DFT results

r²SCAN+D3(BJ) run on In2SeS (No. 187), biaxially strained by +2% in the (0001) plane, cell otherwise fixed finished: mean nearest-neighbour distance = 2.604 angstrom, shortest Se nearest-neighbour distance = 2.646 angstrom, distance from Se to its farthest first-shell neighbor = 2.646 angstrom
r2SCAN meta-GGA run on Sc4In3N7 (No. 12) finished: E_form = -1.19 eV atom⁻¹